Computed values

When gaseous Rh(Me-amd)(CO)⁺ (doublet, cation of: carbonyl(N,N'-dimethylacetamidinato)rhodium) is calculated with ωB97X-D3(BJ), the minimum center–ligand bond length r(Rh–N) is 1.876 Å, the center-to-ligand d<sub>max</sub>(Rh–N) is 2.058 Å, the Rh–C distance (center to ligand) is 1.933 Å, the smallest C–Rh–N valence angle is 101 °, the maximum C–Rh–N valence angle is 167 ° and the N-Rh-N bond angle is 66 °.